First-principles data

InCu3O2 (R-3m), (0001) surface, 6.5 Å film by BLYP → ionization potential (IP) 4.62 eV
HSeY(11-20) (P-6m2), 9.5 Å film by PW91 → ionization potential (IP) 4.92 eV
Hg2Sb2Se5S, sheet by DFT-PBEsol (remark: doubtful) → ionization potential (IP) 5.58 eV
wurtzite AlN(11-20) (P63mc), 11.0 Å film by DFT-PBE → ionization potential (IP) 5.79 eV [lab value: AlN (P63mc): ionisation energy 9.5 eV (air-exposed epitaxial film, unchanged after sputter and anneal, synchrotron ARUPS)]
Ga2PSb, thin film exposing the (11-20) face, about 8 Å thick ({110} on the underlying cubic axes), with Bi for the outermost Sb by DFT (LDA) → ionization potential (IP) 4.77 eV
BiSbSeTe2 (R3m), sheet, 3 layers by PBE+D3(BJ) (remark: doubtful) → ionization potential (IP) 4.91 eV
gallium indium oxide GaInO3 (R-3), (0001) facet, 9.4 Å film by DFT-PBEsol → ionization potential (IP) 6.44 eV
BeP2Si(11-20) (R3m), 7.2 Å film by r2SCAN+D3(BJ) → ionization potential (IP) 5.71 eV
wurtzite GaP(11-20), 9.6 Å film by DFT (LDA) → ionization potential (IP) 5.66 eV [lab value: GaP (F-43m): ionisation energy 6 eV (approximate)]
γ-AlLiO2(001), 4.7 Å film by DFT-PBEsol → ionization potential (IP) 6.10 eV
ScIn2AlN4 (Cm), (010) surface, 6.8 Å film by DFT-r2SCAN → ionization potential (IP) 5.06 eV
tin oxide SnO2 (P3221), (0001) facet, 14.6 Å film by RPBE+D3 → ionization potential (IP) 7.16 eV [lab value: SnO2 (P42/mnm): ionisation energy 8.6 eV]
SnGeS2 (Pmc21), sheet, 1 layer by DFT (LDA) (remark: doubtful) → ionization potential (IP) 5.23 eV
tin germanide SnGe (Pmma), (001) facet, 6.2 Å film, hydrogen-capped by r2SCAN+SOC → ionization potential (IP) 5.00 eV
rock-salt BaTe (Fm-3m), (110) surface, 19.7 Å film by RPBE+D3 → ionization potential (IP) 3.85 eV [lab value: BaTe (cubic, Fm-3m): ionisation energy 4.8 eV (298 K, photoelectric threshold)]
zinc-blende OZn(110), 9.7 Å film by DFT (LDA) → ionization potential (IP) 6.26 eV [lab value: OZn (P63mc): ionisation energy 7.82 eV (photothreshold)]
cesium gallium selenide CsGaSe3 (P21/c), (010) facet, 12.8 Å film by DFT (LDA) → ionization potential (IP) 4.53 eV
Janus SSeSn, 2D slab, 1 layer by r2SCAN+D3(BJ) (remark: doubtful) → ionization potential (IP) 6.59 eV
InTe (I4/mcm), (101) surface, 5.4 Å film by HSEsol → ionization potential (IP) 5.00 eV
CrGeTe3 (R-3), 2D slab, 2 layers by DFT (LDA) → ionization potential (IP) 5.19 eV
HgZnSeTe (P3m1), (11-20) surface, 6.4 Å film by DFT-PBEsol → ionization potential (IP) 5.43 eV
HfOTe(11-20) (P3m1), 3.5 Å film by optB88-vdW → ionization potential (IP) 6.00 eV
HfSiO4 (I41/amd), (110) surface, 4.7 Å film by revPBE → ionization potential (IP) 7.60 eV
alpha-quartz O2Si(10-10) (P3121), 10.0 Å film by DFT-PBEsol → ionization potential (IP) 7.97 eV [lab value: O2Si (amorphous): ionisation energy 9.4 eV]